Simulation summary

Compound	Case	Theory	Remark	Ga 2p3/2 core-electron binding energy (CEBE) from the adsorbate-free substrate's vacuum level on a scale anchored to one measured line [eV]
bare amorphous InGaZnO<sub>4</sub> substrate	surface Ga atom (bonded to 3 O, and to N of the adsorbate; 1.8 Å below the adsorbate-free surface's top heavy atom) beside reacted Ta(NMe2)5 (split into C8H24N4Ta (on Ga and O) and C2H6N (on Ga)), adsorbate coverage of 0.86 per nm²	r²SCAN ΔSCF on r²SCAN+rVV10 geometries	its lab check passed, but had no case like this; one small patch, and a learned potential made the glass; its calibration, in a metal, may not carry over; other products may be lower	1122.72